DFT results

[r2SCAN+rVV10] Si2H6 on the aminated (001) surface of monoclinic HfO2, carrying 3.8 bridging NH2 and 3.8 bridging OH groups per nm², not dissociated, surface concentration 0.95E14 cm-2 (remark: the surface is metastable, as it has a lower form): shortest bond from adsorbate H to surface Hf = 2.53 Å, largest change in Si-H bond length on adsorption = 0.007 Å, largest change in Si-Si bond length on adsorption = 0.005 Å